Calculated properties

With B2GP-PLYP-D3(BJ)//ωB97X-D3(BJ), we obtain for gaseous Mo(EtCp) (name: (ethylcyclopentadienyl)molybdenum) (remark: this method's mean absolute error is over its lab check's limit) an adiabatic electron affinity Eea of 0.95 eV.
Calculations on gaseous P(NH2)(NHtBu) (name: amido(tert-butylamido)phosphorus) with ωB97M-V//ωB97X-D3(BJ) (remark: not checked against measurements) yield an adiabatic electron affinity Eea of 0.49 eV.
Calculations on gaseous GaCl2(NiPr2) (name: dichloro(diisopropylamido)gallium) with PBE0-D3(BJ)//ωB97X-D3(BJ) (remark: not checked against measurements) yield an adiabatic electron affinity Eea of 1.16 eV and an anion VDE of 2.26 eV.